bare CoSi2(111), ending in a Si-Co-Si trilayer, surface Co atom (bonded to 7 Si, and to Cl of the adsorbate; 0.5 Å below the adsorbate-free surface's top heavy atom; one of 2 alike) beside reacted SOCl2 (split into OS (on Co and Si) and 2 × Cl (on Co and Si)), coverage 0.91 per nm² by r2SCAN+rVV10 (remark: other products may be lower) → minimum bond distance r<sub>min</sub>(Co–Si) 2.29 Å, length of the longest cobalt–silicon bond 2.38 Å, cobalt–chlorine bond distance to the adsorbate 2.42 Å